DFT results

Compound, Space group, System, Theory, Remark, E_form [eV]
hexagonal HfVN2, P-6m2, "neutral interstitial Hf, 32-atom simulation cell, with respect to the elemental phases", r2SCAN, -, 5.17
beta′-MoO3, P21/c, "neutral O vacancy (site 2 of 6), 32-atom cell, Mo-rich", PBEsol, -, 0.82
zinc-blende InSb, F-43m, "neutral In vacancy, 32-atom cell, In-rich", PET-OMat-S (machine-learned potential), -, 2.15
orthorhombic Y3Sc5N8, Pmm2, "neutral Sc on the Y site (site 1 of 2), 32-atom simulation cell, with respect to the elemental phases", PBEsol, -, -0.55
Hf3Ti3N4O6, Amm2, "neutral O vacancy (next to 4 Ti), 48-atom cell, from the pure elements", LDA, -, 5.52
trigonal MgCd2SeTe2, P3m1, "neutral Mg vacancy, 24-atom simulation cell, with respect to the elemental phases", PBE, -, 3.86
triclinic In2Al2P3As, P1, "neutral Al vacancy (next to 4 P), +0.5% biaxial strain in the (001) plane of the ordered structure, 32-atom supercell, referenced to the pure elements", MACE-MPA-0 (machine-learned potential), -, 3.71
CsCl-type IrAl, -, "neutral Al on the Ir site, 64-atom host supercell, Al-rich regime", PBEsol, -, 0.21
In4Al4As3Sb5, Cm, "neutral In-on-Sb antisite (site 3 of 5), 48-atom cell, from the pure elements", MACE-MPA-0+D3(BJ) (machine-learned potential), -, 1.64
tetragonal TiNbN2, I41/amd, "neutral Nb on the Ti site, 32-atom simulation cell, with respect to the elemental phases", WC, doubtful: it includes the strain energy of another functional's geometry, 1.56
trigonal Zn6SSe4Te, P3m1, "neutral interstitial Zn, 36-atom simulation cell, with respect to the elemental phases", SevenNet-l3i5+D3(BJ) (machine-learned potential), -, 1.23
hexagonal zinc(II) sulfide, -, "neutral F at an interstitial site, 36-atom host supercell, Zn-rich regime", PBE, -, -0.60
rhombohedral AgAl, R-3m, "neutral Ag vacancy, 32-atom host supercell, Al-rich regime", PBE, -, 0.52
Na2NiAlF7 weberite, -, "neutral Al vacancy, 44-atom simulation cell, with respect to the elemental phases", PBEsol, doubtful, 12.05
rhombohedral Ge7Si3, R3m, "neutral Ge vacancy (site 3 of 7), 30-atom host supercell, Ge-rich regime", PBE, doubtful: it includes the strain energy of another functional's geometry, 1.88
cubic Al3GaN4, Pm-3m, "neutral Al on the Ga site, 32-atom simulation cell, with respect to the elemental phases", PBEsol, -, -2.67
tetragonal Ge3C, P-4m2, "neutral Ge vacancy (next to 2 C and 2 Ge), 32-atom host supercell, Ge-rich regime", PBE, -, 0.80
rutile ZnF2, P42/mnm, "neutral F interstitial, 24-atom cell, F-rich", r²SCAN+D3(BJ), doubtful: it includes the strain energy of another functional's geometry, 1.10
TiWAlC, P-3m1, "neutral C interstitial, 32-atom cell, from the pure elements", MACE-MPA-0 (machine-learned potential), -, 0.81
rhombohedral MgCuO3, R-3, "neutral O vacancy, 40-atom simulation cell, with respect to the elemental phases", r2SCAN, -, 0.34
orthorhombic SnSi3Ge4, I212121, "neutral Si vacancy (site 1 of 3), 32-atom simulation cell, with respect to the elemental phases", PBEsol, -, 2.30
monoclinic Sc5In2N7, C2/m, "neutral N vacancy (next to 1 In and 5 Sc), 42-atom simulation cell, with respect to the elemental phases", PBE, -, 2.66
monoclinic Ge2Si3, Cm, "neutral Ge vacancy (next to 4 Ge), 30-atom host supercell, Si-rich regime", PET-OMat-S (machine-learned potential), -, 2.66
Ga3AsSb2, I-4m2, "neutral Ga vacancy (next to 4 Sb), 30-atom cell, from the pure elements", PBEsol, -, 1.84